* corundum (Al$_2$O$_3$), $\mathrm{C_{O}}$, charge -1, spin 1/2, about C2 symmetry, nucleus: Al with 5 O at 1.87 to 2.10 Å and 1 C at 1.96 Å, 1.96 Å from the atom with the most spin, mean of 2 alike: PBEsol on HSE06 geometries quadrupole coupling eQVzz/h of ²⁷Al -11.4 MHz, net spin on the atom (in its Voronoi cell) 0.030 electrons
* wurtzite AlN in P6$_3$mc, $\mathrm{O_{N}}$–$\mathrm{Va_{N}}$ pair, charge +1, spin 1/2, about Cs symmetry, nucleus: Al with 2 N at 1.88 Å and 1 O at 1.99 Å, with the most spin: PBEsol on HSE06 geometries quadrupole coupling eQVzz/h of ²⁷Al 14.5 MHz, net spin on the atom (in its Voronoi cell) 0.217 electrons